Si(111) with a full monolayer of OH groups in on-top sites, band of the O-H stretch of weakly hydrogen-bonded OH bonded to Si (one mode per cell) at the reacting site after the step O-H* + HfCl4 → O-HfCl3* + HCl, cell area 1.2 nm²
functional: r²SCAN+rVV10
remark: an idealized termination; the product may have lower forms
band position (harmonic approximation): 3603 cm^-1
ω_harm (D in place of H): 2625 cm^-1

bare iridium (111) substrate, band of the Ti-N stretch of N bonded to two C and Ti (one mode per cell) at the reacting site after the step Ti(NMe2)4 → Ti(NMe2)3* + NMe2*, cell area 1.0 nm²
functional: r²SCAN+rVV10
remark: such values missed their lab check in r2SCAN+rVV10; the product may have lower forms
band position (harmonic approximation): 568 cm^-1
ω_harm (D in place of H): 516 cm^-1

α-Al2O3(0001) (hydroxylated, bridging OH: 15.3 nm⁻²), band of the Al-O stretch of OH bonded to two Al (mixed with the bend of OH bonded to two Al; 3 modes per cell) at the reacting site after the step O-H* + O-MoF5* → (O)2MoF4* + HF (earlier: MoF6 binds at O-H and loses F as HF), cell area 1.4 nm²
functional: PBEsol
remark: such values missed their lab check in r2SCAN+rVV10; the product may have lower forms; less sure, as it couples to atoms that were held
intensity-weighted harmonic frequency ΣI_iω_i/ΣI_i: 689 cm^-1

bare rhodium (111) substrate, band of the C-O stretch of CO bonded to three Rh (one mode per cell) at the reacting site after the step CoCp(CO)2 → Co(C5H5)(CO)* + CO*, cell area 1.0 nm²
functional: PBEsol
remark: such values missed their lab check in r2SCAN+rVV10; the product may have lower forms
band position (harmonic approximation): 1720 cm^-1